optB86b-vdW on r²SCAN geometries predicts that an Al atom occupying a Ta lattice site in Ta5N6 (P63/mcm, No. 193) (most stable of the symmetry-inequivalent sites) (remark: not checked against measurements) has a defect formation energy of dissolved Al, chemical potentials fixed by bulk Al and bulk Ta of -0.57 eV. PBEsol on r²SCAN geometries predicts that a single Mg interstitial in bond-switching amorphous SiO2 of ordinary density (charge state q = +2, electron chemical potential at midgap, average over the cells' most stable sites) (remark: not checked against measurements; the glass is a bond-switching model) has an insertion energy relative to bulk Mg of 0.01 eV and a solution energy with a gas-phase Mg atom as reference of -1.70 eV.